Calculated properties

compound; system; method; greatest distance of the primary recoil atom from its original site for an initial kinetic energy of 11.9 eV [Å]; greatest distance of the primary recoil atom from its original site for an initial kinetic energy of 14.3 eV [Å]; greatest distance of the primary recoil atom from its original site for an initial kinetic energy of 17.2 eV [Å]; greatest distance of the primary recoil atom from its original site for an initial kinetic energy of 20.6 eV [Å]; greatest distance of the primary recoil atom from its original site for an initial kinetic energy of 24.8 eV [Å]; greatest distance of the primary recoil atom from its original site for an initial kinetic energy of 29.7 eV [Å]
disilicon dinitride oxide; N PKA, sinoite (c < b < a), bonded to 3 Si, 200-atom model, 0 K, kick ~3° from [001], 63° from aiming at a bonded neighbour, trajectory line 0.2 Å from the N atom 4.8 Å ahead; r2SCAN molecular dynamics; 1.43; 1.59; 1.77; 1.91; 2.01; 2.09